a (100)-oriented HgGeSe surface [Pmn2_1, no. 31] (7.8 Å thin film) was studied in PBEsol+D3(BJ), where its ionisation energy equals 4.7 eV.
Within PET-MAD-S 1.6 (machine-learned potential), Pt5Al [Cmmm] is found to have a formation energy of -0.5 eV per atom.
Within r2SCAN meta-GGA, a (101)-oriented SnCu2Sc2 surface [P4/mbm, no. 127] (6.2 Å thin film) is found to have an electron work function of 3.5 eV.
Within DFT-LDA, neutral tellurium on the mercury site (Te_Hg) in MgHgTe2 [R3m, no. 160] (pure-element reservoirs, 28-atom supercell) (remark: doubtful) is found to have a formation energy E_f of 1.6 eV.
a (100)-oriented InLa4Te3 surface [I4/mmm, no. 139] (6.4 Å thin film) was studied in BLYP, where its near-Fermi-level density of states (DOS, window half-width ≈ 0.2 eV) equals 0.624 states/eV per atom.
Within HSE06 hybrid DFT, ZnSeF [C2, no. 5] is found to have a calculated E_g^dir of 2.982 eV.
A substitutional hafnium impurity at the tantalum site (Hf_Ta) in MoW3Nb3Ta [R3m, no. 160] (1 out of 4) was studied in r2SCAN meta-GGA, where its substitutional energy equals 0.6 eV.
Within PET-MAD-S 1.6 (machine-learned potential), Bi2Sc2Sr2S [I4/mmm, no. 139] is found to have a formation energy of -1.3 eV per atom.